With optB88-vdW//rev-vdW-DF2, we obtain for the reaction Rh(acac)* → Rh(CH3C(O)CHC(CH2)O)* + H* on Rh(211) (acac: acetylacetonate) (remark: the same calculation in rev-vdW-DF2 missed its lab check) a reaction barrier measured from the adsorbed reactant of 0.51 eV.
With RPBE//rev-vdW-DF2, we obtain for the reaction MoCp(CO)2(NO)* → Mo(cyclo[CCHCHCHCH])(CO)2(NO)* + H* on Mo(111) (remark: the barrier may be too low, as DFT didn't follow the whole path; it probably has a faster way to split) a reaction barrier measured from the adsorbed reactant of 0.99 eV and a transition-state energy relative to the gas-phase reactant of -1.67 eV.
With r²SCAN+rVV10//rev-vdW-DF2, we obtain for the reaction Ru(tmm)(CO)* → Ru(tmm)* + CO* on Ru(10-15) (tmm: trimethylenemethane) (remark: the same calculation in rev-vdW-DF2 missed its lab check) a reaction barrier measured from the adsorbed reactant of 0.25 eV.
Calculations on the H-transfer step from adsorbed CH₃CH₂O to the Ir(111) surface, CH₃CH₂O* → CH₃CHO* + H* with r²SCAN+rVV10//rev-vdW-DF2 (remark: the same calculation in rev-vdW-DF2 missed its lab check) yield a reaction barrier measured from the adsorbed reactant of 0.19 eV.
With optB88-vdW//rev-vdW-DF2, we obtain for the reaction TiCpNCl3* → TiCpNCl2* + Cl* on N/Ti-terminated TiN(100) (remark: the same calculation in rev-vdW-DF2 missed its lab check) a reaction barrier measured from the adsorbed reactant of 0.44 eV.
With rev-vdW-DF2, we obtain for the surface reaction SiBrI₂_ads → SiI₂_ads + Br_ads on C54-type TiSi₂(131) terminated by both Si and Ti atoms (axis convention a < b < c) (remark: this method missed its lab check) a reaction barrier measured from the adsorbed reactant of 0.15 eV.
Calculations on the reaction AlHCl2* → AlCl2* + H* on Ni(111) with optB88-vdW//rev-vdW-DF2 (remark: the same calculation in rev-vdW-DF2 missed its lab check; the saddle is mainly another motion than the bond's breaking) yield a reaction barrier measured from the adsorbed reactant of 0.17 eV and a transition-state energy relative to the gas-phase reactant of -1.56 eV.
Calculations on the fragmentation Ta(CH₃O)(NH)(a) → Ta(CH₃O)(a) + NH(a) on (101̄1)-oriented ε-TaN with nitrogen termination with rev-vdW-DF2 (remark: this method missed its lab check; the saddle has no imaginary mode on a rigid slab) yield a reaction barrier measured from the adsorbed reactant of 0.74 eV.